Simulation summary

r2SCAN shifted to the HSE06 gap run on DySrSi4N7 (P63mc) finished: refractive index at long wavelengths = 2.12, electronic permittivity = 4.48, refractive index at 589 nm = 2.16, birefringence at long wavelengths = 0.010, birefringence at 589 nm = 0.013, Abbe number = 35
r2SCAN+rVV10 run on C18H24K2O8S2 (P-1) finished: mean Bader charge (K) = 0.89 e, mean Bader charge (H) = 0.13 e, mean Bader charge (C) = -0.04 e, mean Bader charge (O) = -1.37 e, mean Bader charge (S) = 3.41 e
DFT (r2SCAN) run on Yb2ZnS2O14Te2 (P-1) finished: calculated least direct gap = 0.85 eV, calculated band gap with spin-orbit coupling = 0.71 eV
r2SCAN + SOC run on AlBiSeCl4 (I-4) finished: valence spin splitting = 0.00 meV, conduction spin splitting = 2 meV
DFT (r2SCAN) run on SrGeV2O8 (C2/m) finished: bulk modulus = 67 GPa
DFT (r2SCAN) run on Ga3ZnON3 (P1) finished: gap slope with pressure = 26.0 meV/GPa, calculated gap slope with log volume = -4.70 eV, calculated least direct gap slope with log volume = -4.70 eV, hydrostatic bulk modulus = 181 GPa
DFT (r2SCAN) run on AlAuCa2 (Amm2) finished: interband ε2 (0.5 eV) = 46, interband ε2 (0.75 eV) = 41, interband ε2 (1 eV) = 25, interband ε2 (1.25 eV) = 15, interband ε2 (1.5 eV) = 12, interband ε2 (2 eV) = 9.1
r2SCAN+rVV10 run on C18H8B2N4S4 (P-1) finished: elastic constant (C24) = -14.4 GPa, elastic constant (C25) = -2.9 GPa, elastic constant (C26) = 2.2 GPa, elastic constant (C34) = -1.9 GPa, elastic constant (C35) = 1.0 GPa, elastic constant (C36) = 1.1 GPa